RPBE//rev-vdW-DF2 run on CH₃CH₂C(ads) → CH₃CHC(ads) + H(ads) on HfSi(210) (Si termination, b < c < a setting) (remark: not checked against measurements) finished: reaction energy for separately adsorbed reactants and products = 0.22 eV
RPBE//r2SCAN+rVV10 run on CdF2(111), reaction Cd* + 2 F* + CO(g) → Cd vacancy + CdF2(CO)(g) at a top Cd atom (originally bonded to 7 F), 1.50 nm² cell (remark: not checked against measurements) finished: overall reaction energy per removed atom = 2.34 eV
PBEsol (partly with r2SCAN force constants) + T-matrix run on BN in F-43m, tantalum dopant on a boron site (Ta_{B}), net charge +2 e (remark: not checked against measurements; the defect's scattering is probably a little low; a charged defect's resonance can depend on the cell's size; from a small supercell, whose images affect the defect strongly) finished: lowest resonance frequency of phonon scattering from scattering phase shifts, sharp and broad resonances alike = 3.7 THz
ωB97M-V/C-PCM//B3LYP-D4 run on water-induced Si–O bond scission in aqueous Si(OH)₃-OSi(OH)₃ (a molecular model of SiO₂), in neat water with 6 additional explicit waters, associative route (remark: this method missed its lab check) finished: ΔG(separated reactants → reactant complex) at 25 °C = -14.2 kJ mol⁻¹, ΔG for forming the first intermediate, an adduct, from the separate reactants at 25 °C = 41.5 kJ mol⁻¹, ΔG of the second intermediate vs. separated reactants (adduct, 25 °C) = 71.6 kJ mol⁻¹, ΔG(separated reactants → adduct IM3) at 25 °C = 57.6 kJ mol⁻¹, ΔG of the product complex vs. separated reactants (25 °C) = 15.8 kJ mol⁻¹
LDA run on polar orthorhombic (Pca21) HfO2 with Sr on 3.12% of the cation sites, compensating vacancies on 1.56% of the O sites and uncompensated vacancies on 1.56% of the O sites, stress-free, one quasi-random Hf31SrO62 cell (remark: not checked against measurements) finished: VRH bulk modulus = 222 GPa, isotropic aggregate shear modulus, (G_V + G_R)/2 = 109 GPa
BEEF-vdW on rescaled rev-vdW-DF2 geometries run on outward diffusion of C at the Ti(0001) surface, 1.9 C atoms/nm², from its most stable site up to 2.15 Å deep to that on the surface (remark: the same calculation in rev-vdW-DF2 missed its lab check; magnetic, but relaxed without spin) finished: overall activation barrier E_a (not ZPE-corrected) = 0.87 eV
r2SCAN-D4//ωB97X-D3(BJ) run on gas-phase dissociative ionization e⁻ + NbCl4(OtBu) → NbCl4 + OtBu⁺ (rearranged) + 2 e⁻ (remark: not checked against measurements) finished: thermochemical onset at 0 K = 9.40 eV
harmonic transition-state theory on RPBE//rev-vdW-DF2 run on dissociation of adsorbed RhF₆ into adsorbed RhF₅ and adsorbed F on the Si-terminated (011) surface of MnP-type RhSi (b < a < c setting) precovered with 12.6 H per nm², slab cell with a surface area of 1.58 nm² (remark: any barrier to entering the layer is left out; may be too fast, as any rise to the separated fragments isn't counted) finished: log10 of the reactive uptake coefficient at 300 °C, excluding site blocking by the layer = 0.0
HSE06-D3(BJ) on r2SCAN+rVV10 geometries run on parallel bilayer of WSi2N4 in AbBcBbA AbBcBbA stacking, under +2% biaxial strain, stacking listed bottom to top, anions in uppercase (remark: not checked against measurements; sensitive to the layer spacing, which this method didn't relax) finished: energy vs. the AbBcBbA BcCaCcB stacking = 100.77 meV per unit cell
r2SCAN on PBEsol geometries run on a-Ni₄₅Al₃₀C₂₅, rapidly cooled from the liquid state (remark: some light atoms bonded to each other; not fully relaxed; a learned potential made the glass) finished: approximate fraction of the projected DOS at the Fermi energy on Ni atoms = 84 %, approximate fraction of the projected DOS at the Fermi energy on Al atoms = 6 %, approximate fraction of the projected DOS at the Fermi energy on C atoms = 10 %
G0W0@r2SCAN + r2SCAN relaxation energies run on ordered Ga₀.₂₅Al₀.₇₅P in P-43m, palladium interstitial (Pdᵢ), alloy with ordered site occupancies (remark: a lower state may be missing; less sure for a partly filled d or f shell; a charge may not be stable; not converged with the cell's size; not checked against measurements) finished: (+1/0) CTL above the VBM = 0.07 eV
r²SCAN run on amorphous In-Ga-O with In:Ga = 2:1, O atom (bonded to 1 In and 2 Ga; 4.00 Å from the defect) at interstitial H (charge -1; as a hydroxyl; nearest metals Ga at 2.4 Å, In at 2.5 Å, In at 2.7 Å, In at 2.9 Å and In at 3.0 Å) (remark: not checked against measurements; a learned potential made the glass; the structure isn't a minimum in HSE06; it may ionize in a larger cell; metals trap two of the electrons, and in HSE06 such forms are almost never as stable as charge +1; without the cell's charged background, about 0.2 eV higher per unit of positive charge; with the core hole its sign may differ) finished: O 1s binding energy shift in the initial-state approximation, relative to the O mean in the pristine film = 0.02 eV, change in the atom's initial-state O 1s binding energy on introducing the defect = 0.07 eV
transition-state theory on PBEsol run on single W adatom at an A step (with a square microfacet) of Rh(111) (remark: the same calculation in r2SCAN+rVV10 missed its lab check on barriers; the adatom is metastable, as it's lower once it enters or rearranges the surface) finished: per-path rate constant for hopping along the foot of the step at 25 °C = 0.0011 s⁻¹, per-path rate constant for hopping along the foot of the step at 100 °C = 1.3 s⁻¹, per-path rate constant for hopping along the foot of the step at 250 °C = 4700 s⁻¹, per-path rate constant for hopping along the foot of the step at 400 °C = 430000 s⁻¹
r²SCAN run on Cu in Fm-3m, cleavage fracture on a (111) plane decorated with Bi_Cu substitutional defects, Bi coverage 9.04 atoms nm⁻² or 1 per 2 primitive 1×1 cells, no net cell charge, cleavage through a 2.06 Å interlayer gap (remark: not checked against measurements; the guests by themselves already part the crystal) finished: relaxed cleavage energy (sum over both faces) = 0.957 J/m2
r²SCAN run on amorphous Ga-Zn-O with Ga:Zn = 1:5, O atom (bonded to 4 Zn; 2.75 Å from the defect) at an O vacancy (charge +2; the missing O was bonded to 1 Ga and 3 Zn; nearest metals Zn at 1.8 Å, Zn at 2.1 Å, Zn at 2.3 Å, Ga at 2.5 Å and Zn at 3.2 Å) (remark: not checked against measurements; a learned potential made the glass; without the cell's charged background, about 0.2 eV higher per unit of positive charge; with the core hole its sign may differ) finished: O 1s binding energy shift in the initial-state approximation, relative to the O mean in the pristine film = 0.01 eV, change in the atom's initial-state O 1s binding energy on introducing the defect = 0.27 eV
CCSD(T)//ωB97X-D3(BJ) run on gas-phase ligand exchange Sn(CH3)4 + Si(CH3)3(N(CH3)2) → Sn(N(CH3)2)(CH3)3 + Si(CH3)4 (remark: not checked against measurements) finished: H(products) − H(reactants) at 298 K = 35.2 kJ mol⁻¹